compound, symmetry, case, method, remark, result
"freestanding (0001)-oriented film of wurtzite GaN (P63mc, 6 cation layers thick)", -, "(2×2) surface cell, NH2⁻ on the positive face and H⁺ on the negative face, 2 of each added per 35 Å²", r²SCAN+rVV10, "not checked against measurements; unsure, as the film's gap is nearly or fully closed in r2SCAN+rVV10; includes the effect of the field from its faces' net charge", "surface excess energy per unit area relative to the parent crystal and gaseous NH3 at 0 K, averaged over both sides 1.380 J/m²; formation energy from bulk wurtzite (P63mc) and free NH3 molecules at 0 K 252.2 meV per cation; reaction energy ΔE per +/− charge pair deposited on the surfaces of the adsorbate-free slab, with NH3 as reactant (negative if downhill) -4.662 eV"
aqueous-phase Si–N bond scission in the SiCN cluster model Si(CH3)3-NHSiH3 by HF in the presence of H3PO4, -, "explicit solvation by 3 extra waters, 1 molar etchant in preassociated form, direct channel, not via an adduct", ωB97M-V/C-PCM//B3LYP-D4, this method missed its lab check, "Gibbs energy change ΔG for forming the prereaction complex from the separated reactants at 25 °C 9.1 kJ mol⁻¹; Gibbs energy of activation Δ‡G at 25 °C referenced to the separated reactants (Si–F bond making, Si–N bond breaking, hydrogen transfer) 51.4 kJ mol⁻¹; G(product complex) − G(separated reactants) at 25 °C -36.9 kJ mol⁻¹"
aqueous-phase [La(C6H5O2)(H2O)8]2+, -, "tricapped trigonal prismatic, singlet, ligand bound by 1 phenolic O, protonated at phenolic O; ligand, in any protonation state: catecholate", B3LYP-D4/C-PCM with no outer waters, -, harmonic wavenumber of the highest-frequency mode 3842 cm-1
zinc-blende ZnS, F-43m, "P substitutional on S, charge -1, atom: S with 4 Zn at 2.31 to 2.38 Å, 3.8 Å from the defect", PBEsol ΔSCF on r²SCAN geometries, "such values missed their lab check, which had only other elements", S 2p core-level shift relative to the perfect crystal -0.44 eV
gas-phase dissociative electron attachment e⁻ + Ti(NMe2)3(OSiH3) → Ti(NMe2)2(OSiH3) + NMe2⁻, -, -, PBE0-D3(BJ)//ωB97X-D3(BJ), not checked against measurements, 0 K thermochemical limit for the reaction 2.81 eV
"BAs:Si (F-43m, [Si] = 1.1×10²¹ cm⁻³, 3.12% of the B sublattice)", -, "periodically repeated neutral dopants, lattice constants fixed at the undoped r2SCAN values, no SOC", LAK on r²SCAN geometries, the same calculation in HSE06 missed its lab check, "theoretical energy gap change due to doping, between the band edges of host character -0.072 eV"
amorphous oxide of Ga and Zn in the atomic ratio 5:1, -, "Ga atom (bonded to 5 O; 4.00 Å from the defect) at interstitial H (charge +1; as a hydroxyl; nearest metals Ga at 2.4 Å, Zn at 2.6 Å, Ga at 2.6 Å, Zn at 3.1 Å and Ga at 3.1 Å)", r2SCAN, such values missed their lab check; a learned potential made the glass; includes a lasting rearrangement of the glass, nuclear quadrupole coupling constant C_Q of ⁷¹Ga 13.8 MHz; η (EFG) 0.85
gallium vacancy near the interface of SiO2 with the (1-100) surface of GaN, -, "3.4 Å from the interface 2 plane, in GaN, coordinated to 4 N", HSE06, one site in one model; a metastable level; a broken-symmetry spin state; this method missed its lab check, vertical charge transition level above the GaN VBM (charge +1 → 0) 1.14 eV; lattice relaxation energy following the vertical +1 → 0 transition 0.40 eV; vertical charge transition level above the GaN VBM (charge 0 → +1) 0.35 eV; lattice relaxation energy following the vertical 0 → +1 transition 0.39 eV; ΔQ = (Σ m_i ΔR_i²)^½ between charge states +1 and 0 1.8 amu^½ Å
gas-phase proton-transfer reaction MoCl4 + HBr → MoBrCl3 + HCl, -, -, r²SCAN-D4//ωB97X-D3(BJ), the same calculation in ωB97M-V missed its lab check on transition metals' reaction enthalpies, ΔH of reaction at 298 K -6.3 kJ mol⁻¹
amorphous Ga2O3 (a-Ga2O3), -, "O vacancy holding one H (charge 0; as H on metal; the missing O was bonded to 3 Ga; nearest metals Ga at 1.7 Å, Ga at 2.5 Å, Ga at 2.7 Å, Ga at 3.2 Å and Ga at 3.7 Å)", HSE06 on r²SCAN geometries, not checked against measurements; a learned potential made the glass; this form is never the stable one in HSE06, "overall ESR hyperfine broadening from In, Ga and H nuclei (standard deviation σ) 197.9 mT; square root of the second central moment of the full EPR spectrum due to In, Ga and H hyperfine interactions without the nucleus contributing most 4.3 mT; participation ratio (PR) of the spin density as a fraction of a roughly 180-atom cell 0.015"
CH3 adsorbed on Ru(0001) precovered with 1.3 hfac per nm², -, "1.59 nm² cell, hfac: hexafluoroacetylacetonate", rev-vdW-DF2, -, "d(C_ads–Ru_surf), shortest 2.29 Å; longest C-H bond length in the adsorbate 1.13 Å"
"Ca/Ti co-substituted Al0.67Sc0.33N in the layered hexagonal phase, kept flat, with cation-site fractions of 4.17% and 4.17%, respectively", -, "zero stress, one Al28Sc16Ti2Ca2N48 special quasirandom structure (SQS)", r²SCAN+rVV10, not checked against measurements, energy relative to the wurtzite phase 54.8 meV per formula unit
OH-terminated α-cristobalite SiO2(101) with 4.9 single Si-OH groups per nm², -, "band of the Si-O stretch of OH bonded to Si (mixed with the motion of the slab's own bonds; bend of OH bonded to Si; the 2nd highest in wavenumber of 3 such; 2 modes per cell) at the reacting site after the step O-H* + Si(nPr)(OMe)3 → O-Si(OMe)3* + C3H8, 1.6 nm² supercell", rev-vdW-DF2, the product may have lower forms, avg. bond length (stretching bonds) 1.634 Å
pristine (001) facet of C54-type TiSi2, -, "C atom (in CH3AlCl2; bonded to 3 H and Al, and to Ti of the surface) of reacted AlMeCl2 (inserted into a surface bond), 0.64 nm⁻² coverage", PBEsol ΔSCF on r²SCAN+rVV10 geometries, "not checked against measurements; the thin slab distorts; the surface is metastable, as it has a lower form; other products may be lower", "core-level C 1s binding-energy shift (relative to C bonded to 3 H and Al in gaseous AlMeCl2, after adding the adsorbate-free surface's work function) -2.52 eV"
an extra Rh atom in amorphous Ta2O5, -, mean over cells' lowest sites, r2SCAN, not checked against measurements; a learned potential made the glass, (3+/2+) CTL above the VBM 1.72 eV; (2+/+) CTL above the VBM 2.03 eV; (+/−) CTL above the VBM 2.74 eV
the reaction Al(CH3)* → Al* + CH3* on Al-terminated Ni2Al3(10-11), -, -, rev-vdW-DF2, "this method missed its lab check; the barrier may be too low, as DFT didn't follow the whole path", transition-state energy relative to the adsorbed reactant 0.72 eV
Zn atom occupying an Ti site in amorphous TiSi, -, average over sites, r2SCAN, a learned potential made the glass, Bader partial charge of zinc -0.05 e; QTAIM atomic volume of Zn 14.7 Å^3; m_Zn 0 μ_B; shortest Zn–X distance (X = any atom) 2.50 Å
amorphous InGaZnO4 (cooled at 3 K/ps), -, "O atom (bonded to 2 In, 1 Ga and 1 Zn; 3.03 Å from the defect) at interstitial H (charge +1; as a hydroxyl; nearest metals Zn at 2.3 Å, Zn at 2.4 Å, Zn at 2.5 Å, Ga at 2.6 Å and In at 2.9 Å)", r2SCAN, "not checked against measurements; a learned potential made the glass; includes a lasting rearrangement of the glass; without the cell's charged background, about 0.2 eV higher per unit of positive charge; with the core hole its sign may differ", "initial-state O 1s core-level binding energy shift relative to the O average in the defect-free film 0.26 eV; ΔE_B(O 1s, initial state) with respect to the same site in the defect-free cell -0.16 eV"
clean Pd(111) surface, -, "surface Pd atom (bonded to 9 Pd, and to Al of the adsorbate; level with the adsorbate-free surface's top heavy atom; one of 3 alike) beside reacted AlEt3 (split into C2H5Al (on Pd) and 2 × C2H5 (on Pd)), 0.95 nm⁻² coverage", r²SCAN+rVV10, other products may be lower, shortest Pd–Pd bond length 2.72 Å; largest bonded Pd–Pd distance 2.84 Å; substrate–adsorbate bond distance d(Pd–Al) 2.40 Å
MoN, Pnma, "interstitial P, most stable site, P taken from PH3 with release of H2", RPBE on rescaled r²SCAN geometries, "not checked against measurements; the defect's cell may have distorted, which slightly raises its energy; the small cell strains the interstitial, raising its energy", E_sol (no ZPE) 4.35 eV; solution energy including r2SCAN zero-point energy 4.21 eV
A-La2O3, -, "Hf substitutional on La paired with a Zr substitutional on La, charge +1, spin 1/2, about Cs symmetry, nucleus: Zr with 5 O at 2.05 to 2.16 Å, part of the defect and with the most spin", HSE06, this charge is never the stable one; the isotropic part is numerically unsure by about 3 MHz; the isotropic part lacks core polarization, ⁹¹Zr hyperfine interaction tensor eigenvalue closest to zero 2.24 MHz; A(⁹¹Zr) principal value (middle in magnitude) 2.66 MHz; largest-magnitude principal value of the ⁹¹Zr hyperfine tensor -19.6 MHz
breakdown of CH2C(CH)CH2 already adsorbed on Hf/N-terminated HfN(100) into CH2CCH* and CH2*, -, -, harmonic transition-state theory on rev-vdW-DF2, this method missed its lab check on barriers, log10(k_f/s⁻¹) at 200 °C -3.9; log10(k_f/s⁻¹) at 300 °C -0.9; log10(k_f/s⁻¹) at 400 °C 1.2; log10 of the backward rate constant in site⁻¹ s⁻¹ at 300 °C and unit coverages 4.3
4H-SiC, -, "Al substitutional on Si paired with an As substitutional on Si, 4H stacking, defect charge 0, Si site with 4×C at 1.89 to 1.90 Å plus Si site with 4×C at 1.88 to 1.89 Å", r2SCAN, such values missed their lab check, "initial-state shift in C 1s core-electron binding energy (ΔCEBE) from its perfect-crystal value, for a single atom 1.2 Å from the defect center 0.18 eV; carbon 1s initial-state chemical shift in binding energy, referenced to the perfect lattice and averaged over the 2 atoms in the lower-valued of 2 distinct sets lying 2.5 Å from the centre of the defect -0.72 eV; mean C 1s BE shift vs. defect-free bulk in the initial-state approximation (2 atoms 2.5 Å from the defect centre, higher-valued of 2 groups at this distance) 0.86 eV; initial-state C 1s ΔBE referenced to the defect-free host (1 atom, distance to defect center 3.3 Å, algebraic minimum over 2 nonequivalent sites at that distance) -0.75 eV; C 1s BE(defective) − BE(pristine), initial state only, single atom, higher-valued of 2 kinds of site at 3.3 Å from the defect centre 0.83 eV; initial-state E_B(defective) − E_B(pristine) for Si 2p, averaged over 2 atoms 3.4 Å from the defect center -0.18 eV"
gaseous Ga(acac), -, name: (acetylacetonato)gallium, binary-encounter-Bethe (BEB) theory on G0W0 levels//ωB97X-D3(BJ), not checked against measurements, electron-impact TICS at 70 eV 18.8 Å²; electron-impact TICS at 100 eV 18.6 Å²; electron-impact TICS at 200 eV 15.2 Å²; electron-impact TICS at 500 eV 9.36 Å²; electron-impact TICS at 1000 eV 5.82 Å²